Simulation summary

Cu2ZnSiTe4 (space group I-4, tetragonal); r²SCAN with spin-orbit coupling; energy separation between the valence-band maximum and the split-off band in r2SCAN 0.552 eV; VB-edge spin splitting Δ_v from r2SCAN 1 meV; Rashba spin-orbit coupling strength at the top of the valence band in r2SCAN 0.11 eV Å; proportion of spin along one axis at the top of the valence band (r2SCAN meta-GGA) 50 %; r2SCAN overall share of valence-band-edge spins along a single axis 50 %
chalcopyrite copper indium ditelluride; r²SCAN with spin-orbit coupling; energy separation between the valence-band maximum and the split-off band in r2SCAN 0.524 eV; VB-edge spin splitting Δ_v from r2SCAN 0.000 meV; Rashba spin-orbit coupling strength at the top of the valence band in r2SCAN 0.07 eV Å; r2SCAN spin splitting at the conduction band minimum 0.000 meV; α_R (CBM, r2SCAN) 0.14 eV Å
defect chalcopyrite cadmium indium telluride; r²SCAN with spin-orbit coupling; energy separation between the valence-band maximum and the split-off band in r2SCAN 0.802 eV; VB-edge spin splitting Δ_v from r2SCAN 2 meV; Rashba spin-orbit coupling strength at the top of the valence band in r2SCAN 0.20 eV Å; r2SCAN spin splitting at the conduction band minimum 2 meV; α_R (CBM, r2SCAN) 0.22 eV Å
ScPdAs (space group F-43m, cubic); r²SCAN with spin-orbit coupling; energy separation between the valence-band maximum and the split-off band in r2SCAN 0.196 eV; VB-edge spin splitting Δ_v from r2SCAN 0.000 meV; r2SCAN spin splitting at the conduction band minimum 1 meV; α_R (CBM, r2SCAN) 0.08 eV Å; single-axis share of the spin texture at the conduction band minimum in r²SCAN 50 %